Computed values

| compound | case | theory | remark | result |
|---|---|---|---|---|
| interstitial H in a non-crystalline In-Ga-Zn mixed oxide (In:Ga:Zn = 4:1:1 by moles of metal) | charge -1, as a hydroxyl whose O is bonded to Ga at 1.90 Å, Zn at 2.10 Å, with the next O 1.87 Å from H | r²SCAN | a learned potential made the glass; this method's wavenumbers just missed their lab check | harmonic O-H stretching frequency 3445 cm^-1; O–H bond length 0.977 Å; q_Bader(H) 0.57 e |
| thermal ALD of Ni2Si on Ni-terminated δ-Ni2Si(100) (axes b < a < c) from Ni(iPr-dad)2, then SiCl4, then H2 | doses: 10 Pa for 2 s then 100 Pa for 10 s then 100 Pa for 10 s, with 5 s purges, iPr-dad: 1,4-diisopropyl-1,4-diazabutadiene | a mean-field microkinetic model on r²SCAN+rVV10//rev-vdW-DF2 (worse than guessing on published processes) | this model missed its lab check; growth from the precursor alone may be false; the model has no sink for the precursor's carbon, so any that stays limits growth; near this end, may be a numerical spike; near this end, growth that counts as self-limited may still rise with the dose | minimum ALD-window substrate temperature (50–400 °C scanned) 325 °C |
| W((CH3)3CN)(N(CH3)2) adsorbed on Si-terminated tetragonal WSi2(112) | - | optB88-vdW//rev-vdW-DF2 | the same calculation in rev-vdW-DF2 missed its lab check | ΔE_f [W(s), CH4(g), NH3(g), H2(g) reference] 2.68 eV |
| otherwise H-covered Si(001)-2×1 | band of the Si-Cl stretch of Cl bonded to Si (mixed with the motion of the slab's own bonds; one mode per cell) at the reacting site before the step Cl* + H* → HCl(g) (with both atoms from the first of two neighbouring top atoms that aren't dimerised (SiH-Cl and SiH-H); each site atom also has an outer H), 2.4 nm² cell | rev-vdW-DF2 | not checked against measurements | infrared intensity per cell for polarization perpendicular to the surface 23 km/mol |
| CH3F adsorbate on a clean NiAl(110) substrate | coverage 1.08 per nm², intact | r²SCAN+rVV10 | - | deformation energy of the substrate 0.03 eV; deformation energy of the adsorbate 0.03 eV; interaction energy of adsorbate and substrate frozen in their adsorbed geometries -0.38 eV; nonlocal dispersion component of E_ads -0.15 eV; zero-point vibrational energy difference upon adsorption 0.03 eV; ω_max of the adsorbate (harmonic) 3170 cm^-1 |
| bare Mo(110) | (cyclopentadienyl)indium adsorbed, 1.12 nm² cell | r²SCAN+rVV10 | the adsorbed molecule has a nearly broken bond | difference in cell dipole moment, after minus before adsorption (positive if its positive end points outward) 0.47 e Å; adsorbate-induced work function shift -0.81 eV; ΔE_ZPE of adsorption -0.09 eV; molar entropy of adsorption (harmonic) at 250 °C and 1 bar -175 J/(mol K) |
| gas-phase ion-pair formation e⁻ + Ga(C5Me5)Me → Ga(C5Me5)⁺ + CH3⁻ + e⁻ | - | r²SCAN-D4//ωB97X-D3(BJ) | not checked against measurements; a structure keeps a stray imaginary mode | thermodynamic energy threshold E_thr at 0 K 7.58 eV |
| nitrided Si(001)/SiO2 stack | mean line of the regular O atoms inside the amorphous SiO2 in a stack | r²SCAN ΔSCF on HSE06 geometries | one small model of the interface | Si-VBM-referenced O 1s binding energy E_b with single-line calibration to experiment 532.53 eV |